rev-vdW-DF2 predicts that Ni(CH2CHCH2)Cp adsorbed on Si-terminated NiSi2(111) precovered with 7.8 Cl per nm² (1.15 nm² cell) has a r$_{max}$(Ni–C), adsorbate-internal bonds of 2.16 Å and a longest C-C bond length in the adsorbate of 1.44 Å.